[SevenNet-0 (machine-learned potential)] TiSe2 (titanium diselenide) (#29), at a pressure of 2 GPa: H − H(P42/nmc) = -54.31 meV per atom
[GGA-PBEsol] ZrO2 (zirconium dioxide) (#29), at a pressure of 7.5 GPa: H − H(P42/nmc) = -1.740 meV per atom